Q: What does r2SCAN+rVV10 give for CsAgPSe3 in P21/c?
A: The shear modulus is 7.8 GPa, the Young's modulus is 20.6 GPa, the Poisson ratio is 0.32, the density is 4.78 g/cm³, the hydrostatic bulk modulus is 19.1 GPa and the universal anisotropy index is 2.2.

Task: estimate the r2SCAN+rVV10 result for C4H8Cl2O2Sn in P21/c.
Answer: shear modulus 5.7 GPa, Young's modulus 14.9 GPa, Poisson ratio 0.30, density 2.28 g/cm³, hydrostatic bulk modulus 12.1 GPa and universal anisotropy index 3.6

Q: What does r²SCAN give for MgCu2SiSeS3 in Cm?
A: The shear modulus is 30.6 GPa, the Young's modulus is 81.1 GPa, the Poisson ratio is 0.32, the density is 3.80 g/cm³, the hydrostatic bulk modulus is 77.0 GPa and the universal anisotropy index is 0.76.

Q: What does r²SCAN give for ZnNi3Sc2 in P63/mmc?
A: The shear modulus is 57.4 GPa, the Young's modulus is 151 GPa, the Poisson ratio is 0.32, the density is 6.53 g/cm³, the hydrostatic bulk modulus is 137 GPa and the universal anisotropy index is 0.74.

Q: What does r²SCAN give for Mn2Sc2Ge2C in C2/m?
A: The shear modulus is 61.9 GPa, the Young's modulus is 155 GPa, the Poisson ratio is 0.25, the density is 5.54 g/cm³, the hydrostatic bulk modulus is 103 GPa and the universal anisotropy index is 0.44.

Experimentally, Cu3AsS4 (Pmn21) has a density of 4.4 g/cm³ (enargite, specific gravity). Experimentally, Cu3AsS4 (phase not stated) has a shear modulus of 47.5 GPa (298 K, ultrasound) and a Young's modulus of 132 GPa (298 K).
Q: What does r²SCAN give for enargite (Cu3AsS4)?
A: The shear modulus is 36.9 GPa, the Young's modulus is 96.3 GPa, the Poisson ratio is 0.30, the density is 4.52 g/cm³, the hydrostatic bulk modulus is 81.3 GPa and the universal anisotropy index is 0.29.

Q: What does r²SCAN give for CaSrN4 in C2?
A: The shear modulus is 36.0 GPa, the Young's modulus is 91.9 GPa, the Poisson ratio is 0.28, the density is 3.59 g/cm³, the hydrostatic bulk modulus is 67.9 GPa and the universal anisotropy index is 0.83.

Q: What does r²SCAN give for TiLaSbO6 in P312?
A: The shear modulus is 56.6 GPa, the Young's modulus is 150 GPa, the Poisson ratio is 0.33, the density is 5.48 g/cm³, the hydrostatic bulk modulus is 140 GPa and the universal anisotropy index is 1.0.

Experiment gives Cu6GeWS8 (P63mc) a density of 4.892 g/cm³ (catamarcaite, hexagonal, calculated from X-ray cell).
Task: estimate the r²SCAN result for Cu6GeWS8 in P63mc.
Answer: shear modulus 28.6 GPa, Young's modulus 75.0 GPa, Poisson ratio 0.31, density 4.91 g/cm³, hydrostatic bulk modulus 66.2 GPa and universal anisotropy index 0.11

Q: What does r²SCAN give for Ta3O2 in Aem2?
A: The shear modulus is 97.8 GPa, the Young's modulus is 253 GPa, the Poisson ratio is 0.29, the density is 13.4 g/cm³, the hydrostatic bulk modulus is 203 GPa and the universal anisotropy index is 0.37.

Q: What does r2SCAN+rVV10 give for LaK2P2S7 in P21/c?
A: The shear modulus is 10.8 GPa, the Young's modulus is 28.0 GPa, the Poisson ratio is 0.30, the density is 2.74 g/cm³, the hydrostatic bulk modulus is 22.1 GPa and the universal anisotropy index is 1.2.

Q: What does r²SCAN give for D03 NiFe3?
A: The shear modulus is 92.3 GPa, the Young's modulus is 238 GPa, the Poisson ratio is 0.29, the density is 8.10 g/cm³, the hydrostatic bulk modulus is 187 GPa and the universal anisotropy index is 0.63.